Computed values

Crystal & Case & Functional & In–As_LG distance (LG: leaving group) [Å] & Magnitude of the imaginary frequency ν‡ [1/cm] \\
\hline
first activated complex formed when an aqueous OH⁻ ion breaks the indium–arsenic bond of the InAs model compound In(OH)₂(H₂O)-AsH₂ & 4 further explicit waters, etchant at 1 mol/L, hydrolysis; at this point: In-As breaks & B3LYP-D4/C-PCM & 3.785 & 33 \\